Calculations on NiGe on diamond(001) with r2SCAN with HSE06 band edges (remark: this method failed its lab check) yield an n-type Schottky barrier of 4.33 eV and a p-type Schottky barrier of 0.97 eV.
With r2SCAN with hybrid band edges, we obtain for amorphous Ba₀.₇Ti₀.₃O₁.₃/4H-SiC (remark: a learned potential made the glass; this method failed a lab check: barrier for electrons) a CBO (insulator relative to the semiconductor) of 0.382 eV.
Calculations on ScNi₂ on H-terminated diamond(111) with r2SCAN with HSE06 band edges (remark: this method failed its lab check) yield an n-type Schottky barrier of 3.29 eV and a p-type Schottky barrier of 2.00 eV.
With r2SCAN with HSE06 band edges, we obtain for TiCu on N-terminated diamond(001) (remark: this method failed its lab check) an n-type Schottky barrier of 3.75 eV and a p-type Schottky barrier of 1.54 eV.
Calculations on HfGa₃ on SiGe(110) with r2SCAN with HSE06 band edges (remark: this method failed its lab check) yield an n-type Schottky barrier of 0.67 eV and a p-type Schottky barrier of 0.37 eV.
Calculations on Tl(0001) on YVO4(100) (zircon structure) with r2SCAN+rVV10 with HSE06 band edges yield an n-type Schottky barrier of 0.25 eV.
Calculations on NbGe2 on InP(110) with r2SCAN with HSE06 band edges (remark: this method failed a lab check: a barrier's change between two contacts on one III–V crystal; this method failed a lab check: a barrier's change between two nitrides or other such compounds on Si or Ge) yield an n-type Schottky barrier of 0.27 eV and a p-type Schottky barrier of 1.07 eV.
Calculations on MoIr on Ge(110) with r2SCAN with HSE06 band edges (remark: this method failed its lab check) yield an n-type Schottky barrier of 0.47 eV and a p-type Schottky barrier of 0.18 eV.
With r2SCAN+rVV10 with HSE06 band edges, we obtain for Pt(111) on La2O3(0001) (A-type sesquioxide structure) an n-type Schottky barrier of 3.32 eV.
With r2SCAN+rVV10 with HSE06 band edges, we obtain for a Bi(0001)/fluorite-structured BaF₂(110) stack an n-type Schottky barrier of 4.55 eV.
With r2SCAN+rVV10 with HSE06 band edges, we obtain for Ni(111) on CeO2(111) (fluorite structure) an n-type Schottky barrier of 0.81 eV.
Calculations on the NiAs-type RhTe(10-10)/cubic GeTe(100) interface with r2SCAN+rVV10 with HSE06 band edges (remark: this method failed a lab check: a barrier's change between two metals on one substrate) yield an n-type Schottky barrier of 0.61 eV and a p-type Schottky barrier of -0.33 eV.
Calculations on Nb₃Te on AlGaN₂(0001) with r2SCAN with HSE06 band edges (remark: this method failed its lab check) yield an n-type Schottky barrier of 1.30 eV and a p-type Schottky barrier of 2.88 eV.
With r2SCAN with HSE06 band edges, we obtain for ZrCr2 on F-terminated diamond(111) (remark: this method failed its lab check) an n-type Schottky barrier of 0.23 eV and a p-type Schottky barrier of 5.06 eV.
Calculations on the cubic FeNi₃(110)/cubic BaSnO₃(110) interface with r2SCAN+rVV10 with HSE06 band edges (remark: this method failed a lab check: a barrier's change between two metals on one substrate) yield an n-type Schottky barrier of -0.49 eV and a p-type Schottky barrier of 3.07 eV.
Calculations on the orthorhombic ScGe(001)/rhombohedral AlF₃(01-12) interface with r2SCAN+rVV10 with HSE06 band edges (remark: this method failed a lab check: a barrier's change between two metals on one substrate) yield an n-type Schottky barrier of 2.18 eV and a p-type Schottky barrier of 8.56 eV.